First-principles data

Formula  Symmetry  System  Functional  Result
AgSc₃CdMg  I4/mmm, tetragonal  -2% isotropic strain within the (110) plane  r2SCAN meta-GGA  lattice constant a 4.924 Å; c-axis lattice parameter 20.95 Å; crystal density 4.966 g/cm^3; mean nearest-neighbour (NN) spacing 2.991 Å; minimum first-shell distance around Sc 2.955 Å; maximum first-shell bond length around scandium 3.604 Å
SnGe₅N₈  F4̄3m, cubic  lattice fixed to that of SnSi₅N₈  HSE06+BSE  index of refraction n at a wavelength of 589 nm accounting for electron-hole attraction 2.433